Task: estimate the HSE06 hybrid DFT result for CsInSe in P4/nmm.
Answer: calculated min. direct gap 1.038 eV and median optical excitation energy 4.067 eV

Q: What does DFT (PBEsol) give for Na2LuScTe4 in P2/m?
A: The E_f is -1.20 eV per atom.

Q: What does DFT (PBEsol) give for NbMnAl in P63/mmc (spins alternating (0001) planes)?
A: The unit-cell parameter a is 4.337 Å, the c lattice constant is 5.265 Å, the D_calc is 6.771 g cm⁻³ and the mean distance to the closest neighbouring atom is 2.547 Å.

Task: estimate the rev-vdW-DF2 result for Ga5B2N5P2 in R3m.
Answer: E_f 0.04 eV per atom

Task: estimate the PET-OMAD-S (machine-learned potential) result for Ag1 Pt1 in Pmmn.
Answer: volume per atom 15.8 Å^3/atom

Task: estimate the r2SCAN meta-GGA result for WCr2PtC in P4/mmm (on the lattice of WCr2PtN).
Answer: average DOS within approximately ±0.4 eV of the Fermi level 0.668 states/eV per atom, Voigt–Reuss–Hill shear modulus 145.9 GPa, VRH-averaged elastic modulus E 362.7 GPa, largest atomic spin magnetic moment 1.848 μ_B, Poisson's ratio (Voigt–Reuss–Hill average) 0.243 and longitudinal sound velocity vl (polycrystalline) 5.727 km s⁻¹

Q: What does r²SCAN+D3(BJ)-ATM give for C16H6S6 in C2/c (at a pressure of 6 GPa)?
A: The electron effective mass m* is 1.84 m_0.

Task: estimate the G0W0+BSE result for GeH4 in P212121.
Answer: binding energy of the lowest Q = 0 exciton 1.178 eV, lowest bright exciton energy 8.275 eV, strong-absorption edge at α = 10 × 10⁴ cm⁻¹ 8.056 eV, reflectance at 589 nm 5.392 %, n(589 nm) 1.605 and n(193 nm) 1.952

Task: estimate the r2SCAN meta-GGA result for Ca3 Fe1 Mn2 O9 in P3m1.
Answer: average DOS within approximately ±0.4 eV of the Fermi level 0.172 states/eV per atom, electron spin polarization in an energy window around EF 67.64 % and largest atomic spin magnetic moment 3.206 μ_B

Q: What does DFT (PBEsol) give for Ba2 La1 Nb1 O6 in C2/m?
A: The calculated energy gap is 3.10 eV.

Q: What does DFT (PBEsol) give for MnNi6Ga in P4/mmm (-2.4% uniaxial strain along [001])?
A: The net magnetization is 0.62 μ_B/atom.

Task: estimate the rVV10 result for Br3 Ge1 H1 in P63.
Answer: calculated min. direct gap 2.856 eV

Task: estimate the DFT (PBEsol) result for Ga3 Mg1 Pt4 in R-3m (at a pressure of 8 GPa).
Answer: volume per atom 14.3 Å^3/atom

Q: What does DFT (PBEsol) give for Cs2 F4 Sr1 in I4/mmm?
A: The elastic modulus C33 is 61.84 GPa, the elastic modulus C44 is 9.64 GPa, the Poisson's ratio (Voigt–Reuss–Hill average) is 0.315, the longitudinal sound velocity vl (polycrystalline) is 3.465 km s⁻¹, the vt (polycrystal) is 1.802 km s⁻¹ and the elastic Debye temperature θD is 209.9 K.

Task: estimate the r²SCAN+rVV10 result for NbSTe in Cm (at 3 GPa).
Answer: volume per atom 22.3 Å^3/atom

Task: estimate the HSE12 result for Cd4SeTe3 in P3m1.
Answer: calculated min. direct gap 1.487 eV